Calculated properties

AM05 run on Ag3 Au1 Sb4 Sn4 (P-43m) finished: volume = 25 Å³ per atom